First-principles data

Compound	Space group	Case	Method	Remark	Defect formation enthalpy ΔH$_f$ [eV]
HfZrO$_4$	I4$_1$/a, no. 88	H$_{\mathrm{i}}$[0] center, 24-atom cell, from the pure elements	LDA	doubtful: it includes the strain energy of another functional's geometry	2.27
wurtzite BP	P6$_3$mc, no. 186	P$_{\mathrm{B}}$[0] center, 36-atom cell, B-rich	r²SCAN	-	5.12
HfZr$_2$Pd	P4/mmm, no. 123	Vac$_{\mathrm{Hf}}$[0] center, 32-atom cell, from the pure elements	PBEsol	-	2.86
Ca$_6$InO$_8$	Fm-3m, no. 225	In$_{\mathrm{Ca}}$[0] center, 30-atom cell, from the pure elements	SevenNet-l3i5 (machine-learned potential)	-	1.18
Mg$_2$Ir$_5$B$_2$As	P4/mbm, no. 127	As$_{\mathrm{Mg}}$[0] center, 40-atom cell, from the pure elements	HSE06	doubtful: it includes the strain energy of another functional's geometry	3.11
K$_3$HfTa$_2$O$_9$	P-3m1, no. 164	C$_{\mathrm{i}}$[0] center, 45-atom cell, from the pure elements	PET-OMAD-S (machine-learned potential)	-	-0.14
triclinic WTiMo2Te8	No. 1	v(Te)⁰ center (site 2 of 8), 24 atoms per supercell, pure elements as reference	rev-vdW-DF2	doubtful: it includes the strain energy of another functional's geometry	1.57
Ca$_2$AgZn$_2$P$_3$	P6$_3$/mmc, no. 194	P$_{\mathrm{Zn}}$[0] center, 48-atom cell, from the pure elements	r²SCAN+rVV10	doubtful: it includes the strain energy of another functional's geometry	2.64